DFT results

Formula  Case  Method  Sc–N separation for the bond that undergoes scission in the reaction [Å]  Mayer bond order for the scandium–nitrogen bond that undergoes cleavage in the reaction  H–Si separation for the bond that undergoes scission in the reaction [Å]  Mayer bond order for the hydrogen–silicon bond that undergoes cleavage in the reaction  Separation of the scandium and silicon atoms between which the reaction forms a bond [Å]  Mayer bond order of the Sc–Si bond formed in the reaction
product complex of the gas-phase silylation Sc(Me-amd)Cp2 + SiH4 → Sc(SiH3)Cp2 + HMe-amd  singlet; HMe-amd: N,N'-dimethylacetamidine, Me-amd: N,N'-dimethylacetamidinate  ωB97X-D3(BJ)  2.30  0.41  2.37  0.10  2.73  0.78